{"formula": "2,2,6,6-tetramethyl-3,5-heptanedione (enol) adsorbed on Ru(0001), with a full layer of H in fcc hollows", "case": "coverage 0.63 per nm², intact", "xc": "r2SCAN+rVV10", "closest-contact distance between adsorbate H and surface Ru atoms not bonded to each other [Å]": 3.04}